Simulation summary

When Br at an interstitial site in SiP$_{2}$O$_{7}$ (space group #176) is calculated with r²SCAN, against HSE06's band edges, the defect's donor level, below the conduction-band bottom is 6.36 eV, the defect's acceptor level, above the valence-band top is 4.01 eV and the defect's deepest level, from the nearer band edge is 4.01 eV.
When Mg at an interstitial site in ZrPbO$_{3}$ (space group #55) is calculated with r²SCAN, against HSE06's band edges, the defect's donor level, below the conduction-band bottom is 0.53 eV and the defect's deepest level, from the nearer band edge is 0.53 eV.
We ran r²SCAN, against HSE06's band edges on substitutional Co on the Ga site in ordered Ga$_{0.75}$Al$_{0.25}$N (space group #8) and found that its defect's donor level, below the conduction-band bottom is 2.90 eV, its defect's acceptor level, above the valence-band top is 2.00 eV and its defect's deepest level, from the nearer band edge is 1.73 eV.
When Cu at an interstitial site in Sn$_{3}$Sr$_{9}$O$_{2}$ (space group #164) is calculated with a hydrogen-like model (on r²SCAN's band mass) (remark: a hydrogen-like estimate), the defect's donor level, below the conduction-band bottom is 0.00 eV and the defect's deepest level, from the nearer band edge is 0.00 eV.
We ran r²SCAN, against HSE06's band edges on F at an interstitial site in danburite (CaSi$_{2}$B$_{2}$O$_{8}$) and found that its defect's donor level, below the conduction-band bottom is 7.01 eV, its defect's acceptor level, above the valence-band top is 1.68 eV and its defect's deepest level, from the nearer band edge is 1.68 eV.
When Cu at an interstitial site in ordered Cd$_{0.75}$Zn$_{0.25}$Te (space group #121) is calculated with a hydrogen-like model (on r²SCAN's band mass) (remark: a hydrogen-like estimate), the defect's donor level, below the conduction-band bottom is 0.01 eV and the defect's deepest level, from the nearer band edge is 0.01 eV.
We ran r²SCAN, against HSE06's band edges on a Zr-on-Hf antisite defect in ordered Hf$_{0.5}$Zr$_{0.5}$O$_{2}$ (space group #14) and found that its defect's donor level, below the conduction-band bottom is 4.98 eV, its defect's acceptor level, above the valence-band top is 4.95 eV and its defect's deepest level, from the nearer band edge is 0.42 eV.
We ran r²SCAN+rVV10, against HSE06's band edges on interstitial Ni in Pb2Ti3O8 (space group C2/m) and found that its defect's donor level, below the conduction-band bottom is 0.87 eV and its defect's deepest level, from the nearer band edge is 0.87 eV.